Calculated properties

1. tetragonal La4Cu2O5Se2 (P-4m2): r2SCAN meta-GGA E_f -2.74 eV atom⁻¹
2. tetragonal NbVO5 (001) surface (P4/n), slab: large: the study of adsorption in HSE06+D4 (starting from r2SCAN+rVV10's structures) energy change on hydrogen adsorption using the HSE06 hybrid functional with Grimme's D4 dispersion -0.60 eV
3. orthorhombic Ag8Ru8O27 (C222): r2SCAN meta-GGA volume 12.0 A^3/atom
4. tetragonal Co4VN5 (I-4), Va_N^{×}, N-rich limit: r2SCAN meta-GGA formation energy E_f 1.31 eV
5. tetragonal Na4Pt4Al5 (I4/mmm): r2SCAN meta-GGA total magnetic moment per atom 0.00 μB/atom
6. CsLaCu4As4 (P4/mmm): r2SCAN meta-GGA calculated bandgap energy 0.00 eV
7. NaPaO3 (Pnma): r2SCAN meta-GGA volume 14.5 A^3/atom
8. orthorhombic W3FeB3 (114) surface (Cmcm): r2SCAN meta-GGA electron work function 4.70 eV
9. orthorhombic CsTaTeO6 (010) surface (Imma): r2SCAN meta-GGA surface energy 1.27 J/m²
10. hexagonal ordered GaSe0.75S0.25 (P6_3mc): the study of doping limits (r2SCAN+rVV10, against HSE06's band edges) p-type pinning level E_pin − E_VBM -0.98 eV
11. orthorhombic Fe7Ge4 (Cmcm): r2SCAN meta-GGA calculated density 7.98 g cm⁻³, signed distance to the hull of all other phases (positive above) 92 meV per atom, atomization energy per atom 4.35 eV atom⁻¹, N(E_F) 0.54 per eV per atom
12. hexagonal LiSr2BiSe (P6_3/mmc): DD-r2SCANH with spin-orbit coupling calculated bandgap energy 1.25 eV
13. monoclinic Ag3PbZn4In(AsO4)6 (C2): HSE06 hybrid DFT calculated bandgap energy 1.28 eV
14. PrMg2Ni9 (R-3m): r2SCAN meta-GGA bulk modulus K 143 GPa
15. Nb2PdSe6 (Cmc21): rev-vdW-DF2 volume 22.5 A^3/atom
16. orthorhombic Pd2Ge (Pnma): r2SCAN+rVV10 calculated density 10.55 g cm⁻³, atomization energy per atom 4.84 eV atom⁻¹, N(E_F) 0.192 per eV per atom [experiment: Pd2Ge (Fe2P type, P-62m): density 10.69 g/cm³ (X-ray density)]
17. trigonal ordered Cd0.5Zn0.5O (10-10) surface (P3m1): r2SCAN meta-GGA (remark: may be polar) surface energy 0.80 J/m²
18. monoclinic Cu2NS4 (P2/m), scheme: MBD-FI, parts: layers: HSE06+TS (on r2SCAN+rVV10's structures, with its gain from restacking) exfoliation energy per unit area (HSE06+TS-vdW) 7.3 meV/Å^2
19. trigonal Sr3Bi4O9 (P3): r2SCAN+rVV10 (remark: with most of the surface rearranged) surface energy weighted by Wulff facet area fractions 0.46 J/m², Wulff area fraction of the main facet family 68 %, particle flatness (Wulff model) 1, formation energy of a 5 nm nanoparticle -1.854 eV atom⁻¹
20. hexagonal LaNi2Ru3 (30-31) surface (P6/mmm): r2SCAN meta-GGA electron work function 3.79 eV
21. rhombohedral Sb2S3 (R-3m): HSE06+D3 calculated bandgap energy 0.59 eV [experiment: Sb2S3 (orthorhombic, Pnma): band gap 1.7 eV (300 K)]
22. orthorhombic CaHf2SiO7 (Cmcm): HSE06 hybrid DFT calculated bandgap energy 5.97 eV
23. Mg12C15H16Cl24 (P3): r2SCAN meta-GGA calculated density 2.00 g cm⁻³, signed distance to the hull of all other phases (positive above) 43 meV per atom, atomization energy per atom 4.23 eV atom⁻¹
24. orthorhombic AlIr2O6 (310) surface (Pbcn): r2SCAN meta-GGA surface energy 1.36 J/m²